Calculated properties

ordered Sr2CaSn0.5Ge0.5Se4 (No. 12), +2.4% shear, axes [001] and [010] / DFT (PBEsol) (remark: doubtful) / effective mass of electrons 0.28 m_0
germanium carbide (No. 156), at p = 2 GPa / hybrid DFT (HSE06) / effective mass of electrons 0.45 m_0
ordered Cd0.8Zn0.2S (No. 160), +2.4% equibiaxial strain in (0001), other strain components zero / vdW-DF2 / effective mass of electrons 0.12 m_0
magnesium metagermanate (No. 11), under uniaxial strain of +1.5% in the [010] direction / LMBJ / effective mass of electrons 0.52 m_0
ordered MgMnS1.5Se0.5 (No. 160), in the Mg2Cd2S3Se lattice / DFT (PBEsol) / effective mass of electrons 2.78 m_0
BeHgZn2S3Se (No. 8) / hybrid DFT (HSE06) / effective mass of electrons 0.19 m_0
MgZnS2 (P3m1) / DFT (r2SCAN) / effective mass of electrons 0.22 m_0
rhombohedral sulphur / DFT (r2SCAN) / effective mass of electrons 1.32 m_0
Ba2ScBiO6 (R-3), on the lattice of Pb2ScBiO6 / hybrid DFT (HSE06) / effective mass of electrons 0.53 m_0
YGaO3 (No. 74) / hybrid DFT (HSE06) / effective mass of electrons 0.44 m_0
Rb3Cl2Br (No. 164), in the K3Cl2Br lattice / TPSS / effective mass of electrons 0.39 m_0
lead(II) carbonate (No. 59), at p = 4 GPa / rev-vdW-DF2 / effective mass of electrons 1.36 m_0